crystal & symmetry & system & functional & bulk modulus [GPa] \\
\hline
Sr$_2$PbO$_2$S$_2$ & No. 12 & - & r2SCAN & 60 \\
LiLaSe2 & R-3m, #166 & - & MACE-MPA-0+D3(BJ) (machine-learned potential) & 42 \\
Cd$_2$HgZn$_2$Te$_5$ & No. 119 & - & PET-MAD-S 1.6+D3(BJ) (machine-learned potential) & 44 \\
Ba2InO4 & I4/mmm & - & HSE06 & 98 \\
Rh$_3$Cd$_2$In & No. 123 & - & PBEsol & 167 \\
BiSO & No. 139 & - & SevenNet-0 (machine-learned potential) & 85 \\
Cr$_7$Ge & No. 200 & - & HSE06 & 273 \\
FeSbP & No. 31 & fixed RuSbP cell & SevenNet-l3i5 (machine-learned potential) & 50 \\
Y2Pt3PdSn2 & P3m1 & on the lattice of Y2Pt3PdGa2 & r2SCAN & 192 \\
Y$_5$CoAu$_4$ & No. 123 & - & PET-OMat-S (machine-learned potential) & 83 \\
Gd$_3$Al$_5$O$_{12}$ & No. 230 & fixed Gd$_3$Ga$_5$O$_{12}$ cell & PET-OMat-S (machine-learned potential) & 118 \\
RbCrTe2O8 & P-3 & - & PET-OMat-S (machine-learned potential) & 19 \\
KBiSTe & No. 160 & - & r2SCAN & 34 \\
Mg$_8$S$_3$Se$_4$Te & No. 123 & - & PET-OMat-S (machine-learned potential) & 60 \\
Lu$_4$AsP$_3$ & No. 221 & - & PBEsol & 92 \\
Pd$_4$FeNi$_4$ & No. 139 & - & SevenNet-0 (machine-learned potential) & 166 \\
In$_5$P$_2$As$_3$ & No. 119 & - & PET-OMat-S (machine-learned potential) & 52 \\
KHSe & No. 11 & fixed RbHSe cell & r2SCAN & 7 \\
CdNi$_2$Al & No. 123 & - & PBEsol & 149 \\
FeCoNi$_2$ & No. 139 & - & PET-OMat-S (machine-learned potential) & 192 \\
Ba$_2$Cu$_2$Cd$_2$S$_5$ & No. 12 & - & r2SCAN & 49 \\
Mg$_5$In & No. 38 & - & PET-OMAD-S (machine-learned potential) & 38 \\
C$_{16}$H$_{22}$Br$_6$F$_2$Sb$_2$Sn & No. 2 & - & SevenNet-l3i5+D3(BJ) (machine-learned potential) & 11 \\
LaCu$_2$Ga$_2$ & No. 129 & - & PBEsol & 96 \\